Calculated properties

Si(100)-(2×1):H with one H per dimer atom versus amorphous SiO2 with 4.1 OH nm⁻², initial uptake of (benzene)(1,3-cyclohexadiene)ruthenium with no inhibitor, partial pressure of the precursor: 10 Pa by transition-state theory on ωB97M-V//r2SCAN+rVV10 (no better than guessing on published processes) (remark: r2SCAN+rVV10 missed its lab check on sticking probabilities; first steps on ideal surfaces, not a film's selectivity; one patch of a glass that a learned potential made; the limits are for a further step that takes 1 s or no time; the slab has a lower form; this approach missed its lab check on selectivity; uptake on H-terminated Si may be too low; uptake on SiO2 may be too low) => lower-limit uptake-rate ratio of hydrogen-passivated silicon to SiO2 at 150 °C (log10 scale) -11.2, upper limit of log10 selectivity (ratio of uptake rates) for H-terminated Si over SiO2 at 150 °C -7.2